{"compound": "BaPdSn", "space_group": "P213", "system": "neutral Sn interstitial, 24-atom cell, from the pure elements", "method": "PET-MAD-S 1.6 (machine-learned potential)", "formation energy E_f [eV]": 0.81}
{"compound": "V2MoMn", "space_group": "Fm-3m", "system": "Ti substituting for V, 25% Ti", "method": "r²SCAN+SOC", "D(E) averaged from about 0.4 eV below to about 0.4 eV above E_F [states/eV per atom]": 0.792}
{"compound": "NbCo₄Al", "space_group": "F4̄3m", "system": "tantalum-for-niobium substitution, on 1 of 4 sublattice sites", "method": "DFT (PBEsol)", "remark": "doubtful", "M_tot per cell [Bohr magnetons]": 4.091}
{"compound": "VCuZn6", "space_group": "P4/mmm", "system": "neutral V-on-Zn antisite (next to 2 Cu, 2 V and 8 Zn), 32-atom cell", "method": "DFT (PBEsol)", "D(E) averaged from about 0.4 eV below to about 0.4 eV above E_F [states/eV per atom]": 0.480}
{"compound": "ordered AgCl₀.₅Br₀.₅", "space_group": "Fmm2", "system": "(010) surface, 17.7 Å thick layer", "method": "LAK", "calculated electronic band gap [eV]": 2.09}
{"compound": "CaRu₂P₂", "space_group": "I4/mmm", "system": "neutral missing ruthenium atom, periodic cell with 25 atoms", "method": "HSE06 hybrid DFT", "D(E) averaged from about 0.4 eV below to about 0.4 eV above E_F [states/eV per atom]": 0.246}
{"compound": "Mg₂Zn₄S₅N", "space_group": "Cm", "system": "pair arrangement: intermediate", "method": "r2SCAN meta-GGA", "lattice constant a [angstrom]": 10.44, "unit cell dimension b [angstrom]": 7.543, "lattice parameter c [angstrom]": 11.46, "shortest N···N pair distance d_min [angstrom]": 5.226}
{"compound": "YHf₄Co₅", "space_group": "P4/mmm", "method": "r2SCAN meta-GGA", "lattice constant a [angstrom]": 3.199, "lattice parameter c [angstrom]": 16.14, "theoretical density [g/cm3]": 11.03, "mean nearest-neighbor separation [angstrom]": 2.733, "minimum interatomic distance [angstrom]": 2.664}
{"compound": "CaPtGa₂", "space_group": "Cmcm", "method": "BEEF-vdW", "D(E) averaged from about 0.2 eV below to about 0.2 eV above E_F [states/eV per atom]": 0.429}
{"compound": "CrP₂", "space_group": "C2/m", "system": "(100) surface, 14.1 Å thick layer", "method": "r2SCAN meta-GGA", "workfunction [eV]": 4.67}
{"compound": "Zr₃CN₂", "space_group": "P6̄m2", "system": "oxygen-for-nitrogen substitution (site 1 of 2), on 1 of 12 sublattice sites", "method": "DFT-LDA", "remark": "doubtful: it includes the strain energy of another functional's geometry", "substitution energy [eV]": -1.79}
{"compound": "YRhAu2", "space_group": "I-4m2", "system": "neutral Xe interstitial, 32-atom cell, from the pure elements", "method": "HSE06 hybrid DFT", "remark": "doubtful: it includes the strain energy of another functional's geometry", "formation energy E_f [eV]": 7.99}